According to SCAN, trigonal Bi3Se2S in P-3m1 (remark: doubtful: it includes the strain energy of another functional's geometry) has a formation energy of -0.08 eV/atom.
According to PBE+U, monoclinic NaAg2VF6 in P21/c has a formation energy of -2.40 eV/atom.
At the GGA-PBE level, orthorhombic PbGeS2 in Pmc21 (remark: doubtful: it includes the strain energy of another functional's geometry) shows a formation energy of -0.39 eV/atom.
At the GGA-PBEsol level, rhombohedral In3Al2NAs4 in R3m shows a formation energy of -0.14 eV/atom.